- Mg3Ir4Al (P4/mmm): r²SCAN mean Bader charge (Mg) 1.62 e, mean Bader charge (Ir) -1.78 e, mean Bader charge (Al) 2.25 e